Within r2SCAN, Re replacing C in β-silicon carbide is found to have a nearest-neighbor Re-Si distance (charge state 0) of 2.18 Å and a rhenium displacement from the lattice site in the 0 charge state of 1.01 Å.